We ran GGA-PBEsol on Y2AlGaW2O12 (space group P-3) and found that its volume is 11.2 Å³/atom.